We ran r2SCAN+U+rVV10 on Na2MnF6 (sodium manganese fluoride) (space group P-31m, no. 162) and found that its ΔE_f is -2.8 eV atom⁻¹.